Calculated properties

r²SCAN predicts that rhombohedral C2Na2O6Pb in R-3 has a VB1–VB2 splitting of 0.18 eV.
r2SCAN+rVV10 gives monoclinic C2H6F3NOSi in P21/c a VB1–VB2 splitting of 0.00 eV.
r²SCAN gives Sr2ZnTiS5 in Cmc21 a VB1–VB2 splitting of 0.00 eV.
r2SCAN+rVV10 gives TlLaSeS in R3m a VB1–VB2 splitting of 0.93 eV.
r²SCAN gives rhombohedral Ba2LaO6Ta in R-3 a VB1–VB2 splitting of 0.01 eV.
r²SCAN gives rhombohedral In3Na3O8Pd in R-3m a VB1–VB2 splitting of 0.00 eV.
r2SCAN+rVV10 predicts that NiC8H12S4 in P-1 has a VB1–VB2 splitting of 0.79 eV.
r2SCAN+rVV10 gives triclinic C6H8CaN2O8S2 in P-1 a VB1–VB2 splitting of 0.02 eV.
r²SCAN gives Cu2Al2TeSe3 in C2 a VB1–VB2 splitting of 0.05 eV.
r2SCAN+rVV10 gives monoclinic NaSe3YZn in P21/m a VB1–VB2 splitting of 0.00 eV.
r2SCAN+rVV10 gives Rb2PdCrS4 in Fddd a VB1–VB2 splitting of 0.00 eV.
r²SCAN gives orthorhombic BaBr2O6 in Fdd2 a VB1–VB2 splitting of 0.00 eV.
r2SCAN+rVV10 predicts that rhombohedral As12Ba14Sn3 in R3 has a VB1–VB2 splitting of 0.00 eV.
r²SCAN gives monoclinic B2BaF8 in C2/m a VB1–VB2 splitting of 0.02 eV.
r2SCAN+rVV10 predicts that monoclinic Br6In3KTl2 in C2/m has a VB1–VB2 splitting of 0.03 eV.
r2SCAN+rVV10 gives triclinic C22H18 in P-1 a VB1–VB2 splitting of 0.73 eV.
r2SCAN+rVV10 gives MgGaAlSe4 in I-4 a VB1–VB2 splitting of 0.01 eV.
r2SCAN+rVV10 predicts that monoclinic S6Sb3Tb in P21/m has a VB1–VB2 splitting of 0.31 eV.
r2SCAN+rVV10 predicts that rhombohedral PbSnTe2 in R-3m has a VB1–VB2 splitting of 1.45 eV.
r²SCAN predicts that rhombohedral BKS2 in R-3c has a VB1–VB2 splitting of 0.12 eV.
r2SCAN+rVV10 gives monoclinic AsH4NO2 in P21/c a VB1–VB2 splitting of 0.00 eV.
r²SCAN predicts that LaInS3 in P21/m has a VB1–VB2 splitting of 0.27 eV.
r2SCAN+rVV10 gives orthorhombic BrI2PbTl in Cmcm a VB1–VB2 splitting of 0.13 eV.
r²SCAN predicts that monoclinic Ca3Cd4O8Zn in C2/m has a VB1–VB2 splitting of 0.26 eV.
r2SCAN+rVV10 gives tetragonal AsFrSr in P4/nmm a VB1–VB2 splitting of 0.00 eV.
r²SCAN gives rhombohedral O12PtTl2U3 in R-3m a VB1–VB2 splitting of 0.26 eV.
r2SCAN+rVV10 predicts that C26H32N2O8 in P-1 has a VB1–VB2 splitting of 0.00 eV.
r2SCAN+rVV10 gives triclinic C3H3KN10O2 in P-1 a VB1–VB2 splitting of 0.09 eV.
r²SCAN gives orthorhombic GeSr2 a VB1–VB2 splitting of 0.00 eV.
r²SCAN predicts that orthorhombic FHOSr in Pmn21 has a VB1–VB2 splitting of 0.00 eV.
r²SCAN gives trigonal Ac2BrH2P in P-3m1 a VB1–VB2 splitting of 0.34 eV.
r²SCAN predicts that cubic PtSeSn in P213 has a VB1–VB2 splitting of 0.27 eV.